Simulation summary

r²SCAN predicts that tetragonal intermetallic NiRh3Pt12 (space group P4/mmm) has a partial DOS of Ni 3d states at EF per eV and Ni atom of 1.54, a partial DOS of Rh 4d states at EF per eV and Rh atom of 1.68 and a partial DOS of Pt 5d states at EF per eV and Pt atom of 1.09.
r²SCAN gives orthorhombic intermetallic Sr3Pt5Al6 (space group Pmmn) a partial DOS of Sr 4d states at EF per eV and Sr atom of 0.38, a partial DOS of Pt 5d states at EF per eV and Pt atom of 0.24 and a partial DOS of Al 3p states at EF per eV and Al atom of 0.52.
r²SCAN predicts that Pt5GaP (space group P4/mmm) has a partial DOS of Pt 5d states at EF per eV and Pt atom of 0.14, a partial DOS of Ga 4s states at EF per eV and Ga atom of 0.033, a partial DOS of Ga 4p states at EF per eV and Ga atom of 0.092 and a partial DOS of P 3p states at EF per eV and P atom of 0.060.
r²SCAN predicts that D019 Ti3In (space group P63/mmc) has a partial DOS of Ti 3d states at EF per eV and Ti atom of 0.82, a partial DOS of In 5s states at EF per eV and In atom of 0.007 and a partial DOS of In 5p states at EF per eV and In atom of 0.11.